Relaxed structures from a DFT study of Mo on Al's site near the interface of amorphous Al2O3 on amorphous InGaZnO4

They can include metastable forms and reference structures, such as a clean host or a free molecule. Learned potentials proposed many of the starting structures, and made any amorphous part.

A periodic cell (Al51Ga20In20MoO158Zn20, charge +3), relaxed in r2SCAN:
270
Lattice="11 0 0 0 11 0 0 0 25.6374" pbc="T T T"
O 7.801 9.403 0.002
Ga 8.462 3.859 0.204
O 0.32 9.905 0.216
In 2.635 3.907 0.453
Zn 3.694 0.388 0.771
O 5.947 7.569 0.921
O 3.945 5.45 1.139
O 9.016 5.357 1.148
In 10.994 6.062 1.114
O 1.312 7.689 1.131
In 9.592 8.99 1.093
O 5.81 3.1 1.224
Ga 5.711 4.986 1.221
In 3.431 7.478 1.208
Zn 8.045 1.086 1.311
O 9.159 2.707 1.549
Zn 0.105 2.851 1.646
O 3.275 9.596 1.606
O 0.408 0.927 1.74
O 3.104 2.221 1.658
Zn 1.443 9.704 1.867
O 1.001 4.456 2.139
O 5.229 0.181 2.212
O 8.878 10.582 2.326
Ga 5.561 1.89 2.552
O 9.661 7.505 2.58
O 6.41 5.485 2.873
Zn 8.487 5.803 3.023
O 4.348 7.587 3.137
Ga 10.436 0.281 3.162
O 7.306 1.615 3.198
Ga 2.799 1.971 3.45
O 0.37 9.673 3.504
In 4.262 9.818 3.512
Zn 8.77 2.814 3.553
O 1.156 6.675 3.688
O 4.599 2.594 3.964
Ga 1.353 4.819 3.961
Ga 10.803 7.883 3.988
O 2.794 0.282 4.095
Zn 5.046 4.629 4.099
O 1.523 2.936 4.3
O 9.316 4.45 4.26
In 6.09 7.302 4.337
In 7.537 10.836 4.337
Zn 2.958 7.026 4.399
O 6.126 9.364 4.375
O 9.976 1.418 4.492
O 3.222 5.072 4.579
O 7.974 6.825 5.01
Zn 1.601 10.086 5.054
O 3.027 8.791 5.152
O 6.3 4.028 5.467
Zn 0.026 2.869 5.629
Ga 5.552 2.353 5.655
O 8.875 10.085 5.715
O 10.706 8.051 5.77
O 6.611 0.922 5.916
O 0.799 4.859 5.852
In 8.299 4.91 6.011
O 5.051 6.738 6.113
In 2.692 4.023 6.428
O 3.989 2.269 6.614
In 8.738 8.187 6.698
Zn 0.308 6.471 6.769
O 0.908 10.678 6.757
In 9.866 0.48 6.919
O 9.616 2.616 7.042
In 3.949 8.264 6.984
Zn 2.64 0.853 7.135
O 1.383 2.495 7.161
O 4.183 10.364 7.343
O 9.425 6.208 7.392
Zn 5.624 5.418 7.475
O 1.816 7.579 7.593
In 6.359 10.809 7.711
O 7.36 4.464 7.83
O 6.971 8.756 7.755
Ga 0.853 9.169 7.871
O 3.965 4.48 8.004
O 8.346 0.39 8.387
O 10.125 8.883 8.448
In 7.988 2.575 8.546
O 5.977 1.879 8.577
Ga 4.306 2.696 8.575
In 0.185 3.071 8.794
O 3.257 1.138 9.1
Zn 8.5 5.537 9.051
O 4.191 8.288 9.091
O 10.848 1.012 9.238
O 5.895 6.102 9.336
O 1.928 9.709 9.337
Ga 3.846 10.181 9.262
O 9.411 3.843 9.649
Zn 2.244 7.536 9.585
In 6.307 8.158 9.674
O 5.656 10.402 9.86
Zn 1.538 0.504 9.985
O 1.646 3.897 9.997
Ga 9.968 7.933 10.068
O 8.288 7.103 10.211
In 9.306 0.205 10.402
O 4.482 3.393 10.394
Ga 4.677 5.261 10.404
O 0.449 6.914 10.351
Zn 5.968 1.334 10.537
O 7.88 1.75 10.629
O 3.165 6.36 10.797
Ga 2.814 2.995 11.197
O 9.723 9.368 11.246
O 2.077 1.375 11.582
In 1.164 5.326 11.595
In 9.112 3.034 11.714
O 3.4 9.351 11.771
Zn 7.487 6.379 11.981
Ga 4.211 7.498 11.972
O 5.903 8.455 11.976
O 5.395 5.91 12.065
O 5.149 1.225 12.252
O 10.975 3.595 12.281
Zn 5.015 10.32 12.347
O 10.035 0.996 12.366
O 8.113 4.669 12.458
O 2.765 4.176 12.583
Ga 0.817 1.252 12.882
Ga 9.79 8.964 13.055
O 8.299 7.798 13.244
Ga 2.27 9.128 13.246
Zn 4.308 4.854 13.444
O 0.527 8.289 13.354
O 3.218 7.381 13.489
O 0.479 5.615 13.592
Ga 5.938 2.025 13.664
O 7.807 2.207 13.705
Ga 6.679 8.471 13.786
O 1.468 10.76 13.783
O 5.861 3.828 14.019
Al 0.026 3.979 14.074
Al 7.71 4.1 14.077
O 6.248 10.223 14.067
O 0.651 2.29 14.368
O 9.521 10.043 14.522
Al 0.62 6.997 14.58
In 9.337 1.164 14.767
O 9.385 3.794 14.859
O 7.443 5.608 15.07
O 3.052 9.268 15.078
O 5.715 7.64 15.233
O 4.09 5.719 15.332
Al 3.584 7.538 15.302
O 5.334 1.482 15.37
Al 1.857 10.48 15.515
O 10.196 7.305 15.558
O 1.93 6.778 15.696
Al 6.197 10.969 15.67
O 3.027 3.393 15.765
Al 5.789 5.75 15.821
O 0.652 4.246 15.934
Al 2.403 5.053 16.042
Al 8.652 6.548 16.014
Al 9.816 9.045 15.984
Al 1.365 2.495 16.067
O 7.85 0.376 16.206
O 2.213 0.972 16.29
O 8.179 8.309 16.32
Al 4.585 2.803 16.365
O 0.445 9.718 16.353
O 10.502 1.905 16.589
Al 9.815 3.632 16.669
O 5.715 4.156 16.771
O 5.535 9.796 16.814
Al 6.513 8.257 16.912
O 8.979 5.228 17.191
O 8.083 2.909 17.255
O 3.926 7.694 17.275
O 6.651 6.432 17.374
Al 7.267 4.428 17.586
Al 7.929 1.241 17.742
O 2.399 5.243 17.825
Al 4.186 9.328 17.846
O 2.738 10.19 17.812
O 4.274 1.979 17.887
O 1.558 2.596 18.041
Al 2.635 1.064 18.122
Al 0.981 9.612 18.064
Al 2.725 6.886 18.326
O 10.398 3.627 18.479
O 1.326 7.927 18.517
O 6.489 0.641 18.605
Al 10.885 1.829 18.6
O 10.195 9.152 18.583
O 6.754 8.549 18.704
O 0.84 0.231 18.84
O 9.29 0.902 18.812
Al 1.225 4.271 18.78
Al 7.243 6.84 19.127
Al 9.452 5.046 19.244
O 7.454 4.818 19.311
O 8.997 6.845 19.276
Al 10.697 7.515 19.315
Al 5.099 1.606 19.426
O 0.24 5.721 19.438
O 4.621 9.401 19.675
Al 6.412 10.106 19.656
Al 9.494 10.364 19.654
O 3.388 0.946 19.887
O 3.55 6.739 19.896
O 0.5 1.969 20.431
O 5.946 2.932 20.419
O 2.148 4.121 20.355
O 6.042 6.487 20.411
O 7.979 10.111 20.46
Al 0.96 0.243 20.72
Al 6.213 4.729 20.79
Al 4.893 7.824 20.762
O 5.688 0.441 20.876
O 9.619 4.609 20.935
O 2.074 9.784 20.852
Al 3.742 10.523 20.908
O 0.008 7.685 21.039
Al 3.012 5.507 21.051
O 10.403 10.487 21.12
Al 1.4 2.977 21.497
Al 0.007 5.808 21.528
Al 6.648 1.806 21.666
Al 1.617 8.185 21.746
O 6.156 8.768 21.733
O 4.465 4.726 21.811
O 1.755 6.304 21.98
O 3.594 8.138 22.019
Al 7.625 9.61 22.094
O 8.26 2.345 22.294
O 7.168 4.831 22.383
Al 8.914 4.186 22.462
O 1.039 0.487 22.559
O 2.759 2.441 22.575
O 0.459 3.966 22.559
O 3.889 10.899 22.705
Al 4.213 3.352 22.916
O 9.837 5.994 22.918
Al 10.639 10.263 22.876
O 9.074 9.078 22.969
O 7.175 0.101 23.096
O 5.606 2.211 23.074
O 0.78 8.863 23.289
Al 2.514 0.822 23.357
Al 5.405 0.171 23.614
Al 9.47 7.489 23.648
Al 4.106 8.082 23.649
Al 8.467 1.333 23.767
Al 6.631 5.713 23.788
O 5.331 6.86 24.016
O 9.974 0.474 24.189
O 9.38 3.769 24.217
Al 0.18 3.924 24.259
O 7.759 7.078 24.261
O 5.292 9.363 24.344
O 4.225 3.58 24.661
O 2.848 8.035 24.814
O 2.213 0.494 25.023
Al 1.073 8.393 25.017
Al 5.721 2.559 25.1
Mo 6.561 8.274 25.122
O 5.088 0.903 25.153
O 7.564 1.986 25.19
O 6.74 4.666 25.23
O 1.103 5.116 25.166
O 10.319 7.631 25.193
O 0.608 2.554 25.308
Al 0.491 0.734 25.482

A periodic cell (Al51Ga20In20MoO158Zn20, charge +3), relaxed in r2SCAN:
270
Lattice="11 0 0 0 11 0 0 0 25.6374" pbc="T T T"
O 0.245 9.845 0.131
Ga 8.396 3.869 0.183
In 2.554 3.809 0.47
Zn 3.566 0.37 0.702
O 5.602 7.377 0.749
In 9.457 8.925 0.977
O 8.921 5.383 1.107
O 5.678 3.089 1.201
Ga 5.593 4.993 1.174
O 3.803 5.362 1.153
In 10.936 6.031 1.234
In 3.341 7.442 1.185
O 1.217 7.703 1.172
Zn 7.978 1.139 1.271
O 9.125 2.727 1.506
O 3.214 9.645 1.57
O 0.3 0.836 1.681
O 3.057 2.106 1.711
Zn 0.049 2.767 1.679
Zn 1.352 9.7 1.818
O 0.952 4.355 2.191
O 8.715 10.54 2.16
O 5.399 0.056 2.541
Ga 5.459 1.868 2.525
O 9.536 7.51 2.543
O 6.284 5.478 2.834
Zn 8.356 5.816 2.992
Ga 10.25 0.163 3.051
O 7.255 1.706 3.123
O 4.172 7.562 3.126
Ga 2.691 1.953 3.523
Zn 8.739 2.838 3.535
O 0.271 9.643 3.459
In 4.057 9.755 3.561
O 0.957 6.609 3.652
O 4.5 2.57 3.953
Ga 1.249 4.775 4.007
Ga 10.663 7.892 3.956
In 7.105 10.753 4.037
O 2.652 0.255 4.119
Zn 4.936 4.585 4.053
O 9.282 4.504 4.183
O 9.967 1.393 4.336
In 5.902 7.218 4.35
Zn 2.764 6.998 4.363
O 1.461 2.924 4.453
O 3.129 5.073 4.578
O 5.811 9.254 4.638
O 7.819 6.762 4.956
O 2.782 8.748 5.138
Zn 1.41 10.108 5.083
O 8.63 9.997 5.282
O 6.198 4.039 5.449
Ga 5.455 2.364 5.646
O 10.567 8.127 5.741
O 6.508 0.908 5.776
Zn 0.004 3.037 5.837
O 0.779 4.956 5.924
In 8.255 4.819 5.98
O 4.899 6.731 6.156
In 9.549 0.573 6.285
In 2.663 4.104 6.508
In 8.551 8.175 6.489
O 3.902 2.305 6.643
O 9.284 2.723 6.648
O 0.687 10.804 6.741
Zn 0.208 6.583 6.797
In 3.819 8.321 6.926
Zn 2.482 0.964 7.214
O 1.279 2.629 7.341
O 9.319 6.28 7.336
O 4.068 10.427 7.268
Zn 5.598 5.462 7.485
O 1.658 7.731 7.624
In 6.289 10.819 7.562
O 6.977 8.809 7.728
O 7.303 4.482 7.827
Ga 0.739 9.35 7.932
O 8.396 0.433 8.032
O 3.974 4.5 8.054
In 8.03 2.576 8.447
O 6.013 1.868 8.523
Ga 4.347 2.72 8.609
O 10.056 9.07 8.651
Zn 8.468 5.557 9.009
O 4.149 8.355 9.025
O 3.263 1.185 9.148
In 0.297 3.109 9.143
Ga 3.841 10.253 9.18
O 5.897 6.17 9.333
O 1.914 9.804 9.347
O 9.385 3.809 9.564
Zn 2.249 7.636 9.583
O 10.936 1.137 9.66
In 6.284 8.206 9.651
O 5.682 10.407 9.726
In 9.332 10.896 9.884
O 1.875 3.952 10.078
Zn 1.627 0.482 10.248
O 8.31 7.094 10.221
Ga 9.988 7.908 10.164
O 4.622 3.425 10.41
Ga 4.722 5.303 10.433
O 0.499 6.931 10.369
Zn 6.103 1.243 10.488
O 8.046 1.49 10.501
O 3.226 6.458 10.793
Ga 2.999 3.002 11.293
O 9.774 9.404 11.295
In 1.338 5.402 11.616
In 9.118 2.808 11.721
O 2.215 1.428 11.768
O 3.388 9.41 11.832
O 5.91 8.542 11.943
Zn 7.559 6.305 11.968
Ga 4.25 7.563 11.993
O 10.927 3.733 12.071
O 5.469 5.976 12.073
O 5.242 1.252 12.193
O 8.143 4.555 12.396
Zn 5.001 10.367 12.414
O 2.929 4.273 12.578
O 10.156 1.153 12.803
Ga 0.973 1.31 13.105
Ga 9.831 8.951 13.082
O 8.329 7.771 13.209
Ga 2.307 9.157 13.333
O 0.589 8.278 13.391
Zn 4.414 4.953 13.502
O 3.289 7.397 13.527
Ga 5.975 2.055 13.641
O 0.657 5.585 13.648
O 7.833 2.22 13.729
Al 10.984 4.001 13.825
Ga 6.724 8.475 13.752
O 1.526 10.779 13.942
O 5.907 3.844 14.039
Al 7.769 4.103 14.064
O 6.269 10.225 14.054
O 1.007 2.665 14.326
Al 0.717 6.982 14.623
O 9.54 9.95 14.575
In 9.332 1.075 14.783
O 9.5 3.89 14.829
O 7.502 5.62 15.056
O 3.16 9.287 15.115
O 5.805 7.673 15.248
O 5.356 1.484 15.329
Al 3.689 7.566 15.342
O 4.192 5.766 15.379
O 10.267 7.247 15.56
Al 1.984 10.478 15.668
Al 6.204 10.965 15.656
O 3.112 3.462 15.81
O 2.022 6.808 15.756
Al 5.885 5.791 15.875
Al 8.717 6.516 16.029
Al 9.907 8.979 16.013
Al 1.442 2.587 16.075
Al 2.543 5.11 16.128
O 7.855 0.337 16.198
O 2.272 1.055 16.289
Al 4.67 2.837 16.332
O 10.572 1.905 16.44
O 0.751 4.304 16.416
O 8.282 8.27 16.395
O 0.518 9.679 16.401
Al 9.876 3.612 16.66
O 5.795 4.175 16.779
O 5.596 9.802 16.834
Al 6.604 8.281 16.956
O 8.113 2.844 17.215
O 8.97 5.191 17.207
O 4.023 7.713 17.324
O 6.701 6.467 17.418
Al 7.334 4.367 17.608
Al 7.973 1.184 17.739
O 2.792 10.23 17.713
O 4.378 1.99 17.839
O 2.649 5.245 17.91
Al 4.243 9.356 17.87
Al 2.718 1.12 18.103
O 1.595 2.579 18.122
Al 1.05 9.6 18.104
Al 1.123 4.357 18.405
Al 2.848 6.901 18.393
O 10.323 3.506 18.5
O 6.558 0.583 18.636
Al 10.934 1.803 18.648
O 1.506 7.993 18.642
O 10.291 9.053 18.632
O 9.37 0.794 18.745
O 0.126 5.782 18.792
O 6.854 8.573 18.75
O 0.901 0.209 18.869
Al 9.504 5.061 19.208
Al 7.304 6.859 19.194
O 7.52 4.803 19.323
Al 10.829 7.424 19.325
Al 5.199 1.594 19.365
O 9.039 6.865 19.508
Al 9.532 10.279 19.645
O 4.636 9.396 19.688
Al 6.458 10.056 19.743
O 3.483 1 19.827
O 3.573 6.725 20.003
O 6.073 2.863 20.355
O 1.743 4.4 20.419
O 6.061 6.471 20.44
O 0.439 1.914 20.474
O 8.043 10.197 20.533
Al 0.964 0.227 20.733
Al 6.257 4.673 20.722
Al 4.894 7.821 20.842
O 5.688 0.416 20.89
O 9.835 4.599 20.904
O 2.196 9.908 20.855
Al 3.875 10.643 20.909
Al 3.074 5.395 21.03
O 0.576 7.232 21.027
O 10.515 10.252 21.085
Al 1.305 3.011 21.455
O 4.535 4.53 21.63
O 6.193 8.82 21.646
Al 6.66 1.772 21.674
Al 0.196 5.577 21.75
Al 1.765 8.414 21.726
O 3.553 8.114 22.101
Al 7.641 9.625 22.135
O 8.298 2.298 22.256
O 7.23 4.742 22.292
Al 8.967 4.128 22.385
O 2.695 2.424 22.452
O 0.964 0.46 22.572
O 2.36 5.873 22.581
O 0.434 3.915 22.662
O 3.894 10.993 22.703
Al 4.164 3.285 22.858
O 9.898 5.959 22.933
Al 10.621 10.208 22.886
O 9.088 9.026 22.968
O 7.154 0.103 23.127
O 5.603 2.214 23.078
O 0.812 8.839 23.245
Al 2.462 0.823 23.311
Al 3.453 6.967 23.449
Al 5.374 0.13 23.677
Al 6.583 5.577 23.675
Al 9.338 7.398 23.656
Al 8.442 1.347 23.773
O 5.165 6.604 23.833
O 7.607 6.999 24.049
O 9.924 0.45 24.179
O 9.324 3.728 24.197
O 5.268 9.389 24.342
Al 0.104 3.898 24.355
O 4.107 3.518 24.607
O 2.707 7.739 24.803
O 2.146 0.491 24.973
Mo 6.285 8.119 24.963
Al 0.984 8.299 24.998
Al 5.668 2.577 25.074
O 5.065 0.893 25.223
O 7.509 1.996 25.171
O 6.64 4.582 25.168
O 10.253 7.558 25.154
O 0.583 2.515 25.334
O 1.002 5.09 25.261
Al 0.416 0.683 25.442
O 7.617 9.075 25.611

A periodic cell (Al51Ga20In20MoO158Zn20, net moment 1 μB), relaxed in r2SCAN:
270
Lattice="11 0 0 0 11 0 0 0 25.6374" pbc="T T T"
O 7.658 9.588 0.11
O 0.297 9.928 0.197
Ga 8.339 3.736 0.296
In 2.54 3.929 0.465
Zn 6.986 0.302 0.729
Zn 3.567 0.536 0.694
O 5.814 7.193 0.901
O 8.929 5.328 1.088
In 3.486 7.496 1.144
O 1.353 7.732 1.14
In 9.439 9.097 1.052
O 5.809 3.224 1.209
Ga 5.664 5.2 1.165
O 3.821 5.403 1.211
In 10.926 6.131 1.176
O 3.07 2.213 1.633
O 9.097 2.649 1.597
O 3.345 9.787 1.573
O 0.398 0.949 1.719
Zn 0 2.878 1.657
Zn 1.46 9.704 1.843
O 0.935 4.473 2.158
O 5.795 0.281 2.328
O 8.764 10.613 2.418
O 9.63 7.536 2.518
Ga 5.771 2.102 2.613
O 6.359 5.486 2.913
Zn 8.431 5.812 2.984
Ga 10.34 0.299 3.078
O 4.243 7.658 3.107
Ga 2.805 2.025 3.436
Zn 8.844 2.868 3.509
O 0.37 9.723 3.479
In 4.242 9.855 3.498
O 1.039 6.706 3.691
O 7.161 2.064 3.812
O 4.56 2.658 3.916
Ga 1.302 4.861 3.977
Ga 10.72 7.97 3.968
O 2.847 0.334 4.088
Zn 4.968 4.67 4.078
In 7.357 10.904 4.129
O 9.363 4.542 4.245
O 1.563 2.991 4.331
Zn 2.844 7.1 4.345
In 6.011 7.293 4.301
O 6.019 9.353 4.406
O 10.079 1.459 4.469
O 3.17 5.164 4.585
O 7.918 6.854 4.983
Zn 1.57 10.185 5.043
O 2.943 8.84 5.141
O 8.751 10.049 5.458
Ga 5.652 2.39 5.551
O 6.162 4.179 5.573
Zn 0.092 2.959 5.67
O 10.64 8.122 5.767
O 6.493 0.834 5.91
O 0.822 4.916 5.902
In 8.295 4.948 5.98
O 5.017 6.805 6.124
In 2.748 4.078 6.442
In 9.744 0.546 6.471
O 4.074 2.334 6.612
In 8.638 8.223 6.577
O 0.81 10.757 6.74
Zn 0.267 6.542 6.759
O 9.659 2.649 6.994
In 3.862 8.295 6.96
Zn 2.674 0.93 7.142
O 1.443 2.539 7.19
O 4.099 10.401 7.338
Zn 5.644 5.394 7.384
O 9.386 6.301 7.393
O 1.724 7.686 7.623
In 6.313 10.813 7.678
O 7.406 4.443 7.812
O 7.002 8.803 7.785
Ga 0.79 9.299 7.909
O 8.397 0.415 8.119
O 3.989 4.521 8.067
In 8.056 2.554 8.502
O 6.043 1.871 8.623
Ga 4.379 2.711 8.567
O 10.092 9.049 8.64
In 0.219 3.061 8.825
Zn 8.513 5.526 9.033
O 3.284 1.184 9.148
O 4.171 8.326 9.073
Ga 3.837 10.223 9.248
O 5.924 6.12 9.272
O 1.919 9.772 9.37
O 10.895 1.139 9.588
O 9.403 3.807 9.642
Zn 2.242 7.61 9.591
In 6.299 8.153 9.661
O 5.658 10.397 9.839
O 1.715 3.891 9.997
In 9.316 10.893 9.96
Zn 1.593 0.521 10.143
O 8.313 7.066 10.246
Ga 9.982 7.898 10.153
Ga 4.687 5.277 10.319
O 4.558 3.405 10.393
O 0.491 6.927 10.396
Zn 6.079 1.283 10.547
O 8.033 1.486 10.58
O 3.198 6.4 10.767
Ga 2.892 2.985 11.18
O 9.768 9.369 11.322
In 1.258 5.338 11.582
O 2.174 1.396 11.723
In 9.171 2.831 11.681
O 3.392 9.357 11.819
O 5.439 5.918 12.009
Zn 7.525 6.258 11.96
Ga 4.232 7.502 11.968
O 5.902 8.477 11.972
O 5.219 1.221 12.248
O 10.942 3.704 12.16
O 8.135 4.519 12.41
Zn 5.031 10.321 12.351
O 2.852 4.215 12.527
O 10.13 1.122 12.803
Ga 0.954 1.294 13.074
Ga 9.807 8.913 13.11
O 8.317 7.718 13.234
Ga 2.297 9.121 13.308
Zn 4.366 4.882 13.412
O 0.566 8.259 13.422
O 3.267 7.354 13.506
Ga 5.94 2.033 13.688
O 0.651 5.572 13.68
O 7.794 2.187 13.812
Ga 6.707 8.43 13.76
Al 0.005 3.981 13.902
O 1.524 10.756 13.909
O 5.878 3.838 14.027
Al 7.764 4.053 14.067
O 6.279 10.187 14.059
O 0.996 2.601 14.349
O 9.504 9.91 14.607
Al 0.684 6.97 14.653
In 9.315 1.038 14.789
O 9.487 3.864 14.846
O 7.478 5.566 15.053
O 3.132 9.242 15.098
O 5.754 7.607 15.224
O 4.144 5.7 15.337
Al 3.669 7.516 15.313
O 5.329 1.441 15.376
O 10.24 7.223 15.616
Al 1.956 10.442 15.633
Al 6.203 10.924 15.656
O 3.081 3.402 15.836
Al 5.838 5.685 15.825
O 2.002 6.78 15.766
Al 8.68 6.473 16.032
Al 1.409 2.531 16.1
Al 2.505 5.059 16.103
Al 9.852 8.959 16.078
O 7.842 0.288 16.227
O 2.25 1 16.3
O 10.541 1.868 16.446
Al 4.61 2.757 16.397
O 0.718 4.264 16.387
O 8.208 8.217 16.371
O 0.496 9.656 16.37
Al 9.852 3.574 16.67
O 5.75 4.096 16.776
O 5.558 9.756 16.799
Al 6.525 8.207 16.924
O 8.082 2.805 17.217
O 8.937 5.141 17.205
O 3.993 7.681 17.291
O 6.639 6.383 17.381
Al 7.29 4.319 17.61
O 2.752 10.175 17.714
Al 7.918 1.153 17.761
Al 4.215 9.324 17.843
O 4.306 1.931 17.915
O 2.623 5.22 17.874
Al 2.651 1.05 18.136
O 1.55 2.532 18.101
Al 1.011 9.574 18.076
Al 2.776 6.886 18.332
O 10.298 3.481 18.518
Al 1.147 4.318 18.468
O 10.194 9.072 18.525
O 6.5 0.552 18.646
O 1.405 7.946 18.575
Al 10.899 1.782 18.678
O 6.752 8.502 18.716
O 9.332 0.803 18.753
O 0.125 5.745 18.846
O 0.862 0.172 18.856
Al 7.22 6.788 19.136
Al 9.474 5.035 19.19
Al 10.708 7.423 19.25
O 7.465 4.731 19.328
O 8.953 6.824 19.335
Al 5.121 1.522 19.453
O 4.577 9.361 19.642
Al 9.503 10.282 19.632
Al 6.401 9.988 19.764
O 3.361 0.895 19.882
O 3.507 6.749 19.944
O 1.885 4.258 20.294
O 5.963 2.827 20.447
O 5.989 6.406 20.377
O 0.441 1.884 20.475
O 8.009 10.165 20.486
Al 0.97 0.169 20.73
Al 4.873 7.782 20.733
Al 6.187 4.637 20.759
O 5.604 0.364 20.878
O 9.783 4.698 20.92
O 2.092 9.743 20.864
Al 3.767 10.493 20.937
Al 2.969 5.466 21.023
O 0.122 7.453 20.98
O 10.445 10.329 21.084
Al 1.316 3.015 21.419
O 6.21 8.79 21.507
O 4.415 4.633 21.718
Al 6.637 1.677 21.754
Al 0.105 5.74 21.761
Al 1.664 8.144 21.755
O 3.631 8.197 22.012
O 1.854 6.267 22.132
Al 7.616 9.641 22.119
O 8.274 2.361 22.209
O 7.194 4.824 22.294
Al 8.909 4.179 22.372
O 0.999 0.418 22.547
O 2.69 2.444 22.458
O 0.462 3.958 22.61
O 3.862 10.964 22.731
Al 4.146 3.321 22.889
Al 10.607 10.228 22.878
O 7.085 0.16 22.997
O 9.059 9.063 22.985
O 5.567 2.249 23.103
O 9.879 5.908 23.069
Al 2.456 0.858 23.299
O 0.739 8.798 23.267
Al 5.379 0.1 23.682
Al 6.624 5.694 23.71
Al 9.43 7.456 23.704
Al 4.122 8.076 23.652
Al 8.66 1.677 23.831
O 5.253 6.752 23.904
O 9.99 0.533 24.165
O 9.312 3.542 24.172
O 7.764 7.007 24.15
O 5.278 9.362 24.231
Al 0.096 3.957 24.302
O 4.081 3.508 24.641
O 2.831 8.072 24.794
O 2.164 0.569 24.966
Al 1.04 8.396 25.029
Al 5.713 2.689 25.064
O 6.651 4.564 25.09
Mo 6.503 8.134 25.107
O 7.502 1.988 25.169
O 0.985 5.17 25.196
O 10.287 7.662 25.233
O 5.199 0.894 25.267
O 0.583 2.597 25.327
Al 0.444 0.762 25.485
